PET-MAD-S 1.6 (machine-learned potential) gives MoReS4 in Cm (remark: doubtful: it includes the strain energy of another functional's geometry) a ΔHf of -0.69 eV atom⁻¹. PBEsol predicts that a (010) slab of monoclinic Ba2LaTaO6 in C2/m (film thickness 12.1 Å) has an average nearest-neighbor distance of 2.146 angstrom, a height difference between the highest and lowest nuclei in the film of 11.27 angstrom and a shortest interatomic distance of 1.851 angstrom. revPBE predicts that a free-standing 2D crystal of rhombohedral MoSn2S6 in R-3 (1L) has a computed band gap of 0.00 eV. r2SCAN predicts that a niobium dopant on a zirconium site in C15 ZrZn2 in Fd-3m (1 of 8 replaced) has a density of states within about 0.4 eV of the Fermi energy of 0.915 states/eV per atom. PBE predicts that a (110) slab of orthorhombic TiWSi4 in F222 (film thickness 6.1 Å) has a workfunction of 4.29 eV. r²SCAN+rVV10 predicts that a neutral sulfur-site vacancy (next to 3 Mo) in hexagonal NbMoS4 in P-6m2 (24-atom host supercell, chemical potentials taken from the elemental phases) has a ΔEf of 3.59 eV. EAM (force field) predicts that a (111) slab of cubic Au in Im-3m (film thickness 8.6 Å) has an E_surf of 1.50 J m⁻². As measured, Au (fcc, Fm-3m) has a mean surface energy of 1.4 J/m². HSE03 gives Pb substituting for Na in Na6S2O8FCl in Fm-3m (1 in 12) (remark: doubtful) a computed largest eigenvalue gap in the neighborhood of the Fermi level of 4.394 eV, a M_tot per cell of 1 Bohr magnetons and a maximum local spin moment of 0.300 Bohr magnetons.